Computed values

| formula | method | remark | n-SBH [eV] | p-SBH [eV] |
|---|---|---|---|---|
| TaNi2Ga on top of GaAs(001) | r2SCAN with HSE06 band edges | this method failed its lab check | 0.75 | 0.47 |
| Lu5Si3 on top of AlGaN2(0001) | r2SCAN with HSE06 band edges | this method failed its lab check | 0.93 | 3.25 |
| P42/mnm RuO2(100) on Pnnm FeP2(010) | r2SCAN+rVV10 with HSE06 band edges | this method failed a lab check: a barrier's change between two metals on one substrate | 0.31 | 1.30 |
| Zr on top of 4H-SiC(0001) | r2SCAN with HSE06 band edges | this method failed its lab check | 1.03 | 2.10 |
| CuZn on β-Ga2O3(010) | r2SCAN with HSE06 band edges | this method failed its lab check | 1.03 | 3.16 |
| Pt2Te3 on top of O-terminated diamond(110) | r2SCAN with HSE06 band edges | this method failed its lab check | 3.04 | 2.26 |
| W on Ga2AsP(110) | r2SCAN with HSE06 band edges | this method failed a lab check: a barrier's change between two contacts on one III–V crystal; this method failed a lab check: a barrier's change between two nitrides or other such compounds on Si or Ge | 0.75 | 1.06 |
| TiAl3 on top of 6H-SiC(000-1) | r2SCAN with HSE06 band edges | this method failed its lab check | 2.12 | 0.79 |
| P42/n Zr3Ge(110) on R3m BaTiO3(11-20) | r2SCAN+rVV10 with HSE06 band edges | this method failed a lab check: a barrier's change between two metals on one substrate | 0.23 | 3.44 |
| tetragonal CsAgO(100) contacted by hexagonal Hf(10-10) | r2SCAN+rVV10 with HSE06 band edges | this method failed a lab check: a barrier's change between two metals on one substrate | 0.80 | 1.94 |
| cubic BaO(100) contacted by tetragonal Mo2N(001) | r2SCAN+rVV10 with HSE06 band edges | this method failed a lab check: a barrier's change between two metals on one substrate | 0.16 | 3.06 |
| VPd3 on top of H-terminated diamond(110) | r2SCAN with HSE06 band edges | this method failed its lab check | 4.84 | 0.45 |